Simulation summary

1. bare Ru(0001), Cl atom (bonded to 3 Ru of the surface; one of 2 alike) of the adsorbed product of the step WCl4* → WCl3* + Cl* (earlier: WCl5 dissociates at its bond to Cl), coverage 0.99 per nm²: r2SCAN+rVV10 (remark: the product may have lower forms) shortest Cl–Ru bond length to the surface 2.47 Å, max. Cl-Ru bond length (adsorbate-substrate) 2.49 Å, height relative to the topmost heavy atom of the surface before adsorption 1.9 Å